DFT results

GGA-PBEsol predicts that orthorhombic Ba2SiO4 in Pnma has a bulk modulus B<sub>0</sub> of 78 GPa.
r²SCAN gives VFeSb in F-43m a bulk modulus B<sub>0</sub> of 175 GPa.
MACE-MPA-0 (machine-learned potential) gives ZnS in P63/mmc a bulk modulus B<sub>0</sub> of 93 GPa. When ZnS (phase not stated) is measured, the bulk modulus is 80.41 GPa (273 K).
GGA-PBE predicts that tungsten phosphide in P-6m2 has a bulk modulus B<sub>0</sub> of 242 GPa.
PET-OMat-S (machine-learned potential) gives TiCrN<sub>2</sub> in P3m1 a bulk modulus B<sub>0</sub> of 182 GPa.
PET-OMat-S (machine-learned potential) gives Mg<sub>2</sub>SnGeO<sub>6</sub> in R3 a bulk modulus B<sub>0</sub> of 148 GPa.
GGA-PBEsol predicts that LiPb<sub>2</sub>ReO<sub>6</sub> in Fm-3m has a bulk modulus B<sub>0</sub> of 107 GPa.
GGA-PBE gives MnZnTe<sub>2</sub> in R-3m a bulk modulus B<sub>0</sub> of 50 GPa.